Compound; Case; Theory; Remark; Result
a Ge dangling bond (backed by two Ge and one O) near the interface of SiO2 on Ge(001); 0.6 Å into the Ge from interface 1, total charge +1, reaction: Ge-H → bare Ge + H in a nearby bond; DFT-HSE06; "one path at one site in one model; a carrier stays in the bands, so the reacting atoms have another charge; not checked against measurements"; "forward activation energy 1.88 eV; ETS − EFS 0.58 eV; ΔE_rxn 1.30 eV"
rearranged form of bare monoclinic HfO2(001), then modified (O replaced by S: 0.9 per nm²); recoil ejection of Hf from the surface, kick along the outward normal to the Hf atom, which has 5 Hf-O and 1 Hf-S bonds to the surface and lies 0.88 Å below the highest atom, 1.06 nm² cell at 0 K, one trajectory after a recoil of 15.38 eV; r2SCAN molecular dynamics; may be off, as the trajectory didn't conserve energy well; "HfO₂ desorption angle, measured from the normal as it comes clear 9 °; in-plane translational energy of HfO₂ on leaving the surface 0.03 eV; internal (rotational + vibrational) kinetic energy of the ejected HfO₂ as it comes clear 0.88 eV; slab kinetic energy at the moment of HfO₂ escape 1.53 eV; maximum atomic displacement in the slab as the HfO₂ clears the surface 1.84 angstrom"
(Cp)* → CHCHCHCHCH* step on the Pt(111) surface; -; rev-vdW-DF2; -; "d(C–C) at the saddle point for the bond being cleaved 2.06 angstrom; imaginary frequency of the transition state (magnitude, rigid slab) 521 cm^-1; net Bader charge on the adsorbate in the activated complex 0.02 e; ΔE_ZPE‡ for the forward reaction -0.08 eV"
the reactant complex of the gas-phase abstraction Cu(iPr-amd) + NH2 → Cu(CH3CH(CH3)NC(CH3)NC(CH3)CH3) + NH3; "doublet; iPr-amd: N,N'-diisopropylacetamidinate"; ωB97X-D3(BJ); -; "C-H bond length (bond that breaks during the reaction) 1.10 angstrom; C-H Mayer bond order (bond broken by the reaction) 0.90; nitrogen–hydrogen distance for the bond that the reaction forms 5.38 angstrom; Mayer bond order for the nitrogen–hydrogen bond established in the course of the reaction 0.00"